Calculated properties

According to r2SCAN meta-GGA, one iodine atom captured by a single vacancy in aluminum (Fm-3m, no. 225) (iodine with 12 Al in its first coordination shell) has a shortest I-Al distance of 2.95 Å and a distance of I from the nearest ideal Al site (a vacated one) of 0.00 Å.